First-principles data

| Formula | Space group | Method | Occupation n_4p per Ga atom | Ga 4p-band center vs. EF (occupied states) [eV] |
|---|---|---|---|---|
| Zr4PdGa | No. 97 | DFT-r2SCAN | 2.6 | -2.32 |